First-principles data

Task: estimate the r2SCAN result for Pt2Ge on H-terminated diamond(001).
Answer: interfacial energy per unit area (γ_int) 1.25 J m⁻²

Q: What does r2SCAN give for Zr5Si3 on Ge(110)?
A: The interfacial energy per unit area (γ_int) is 0.08 J m⁻².

Q: What does r2SCAN give for the AlGaN2 (10-10)–ScCu interface?
A: The interfacial energy per unit area (γ_int) is -1.06 J m⁻².

Q: What does r2SCAN give for the AlSb (001)–Ti interface?
A: The interfacial energy per unit area (γ_int) is 0.11 J m⁻².

Task: estimate the r2SCAN result for the InP (001)–TiSi2 interface.
Answer: interfacial energy per unit area (γ_int) 1.08 J m⁻²

Task: estimate the r2SCAN result for TiRe on ZnTe(110).
Answer: interfacial energy per unit area (γ_int) 0.43 J m⁻²

Task: estimate the r2SCAN result for the AlN (0001)–ErZn12 interface.
Answer: interfacial energy per unit area (γ_int) 1.87 J m⁻²

Task: estimate the r2SCAN result for Au3Zn on Ga2AsP(001).
Answer: interfacial energy per unit area (γ_int) 0.62 J m⁻²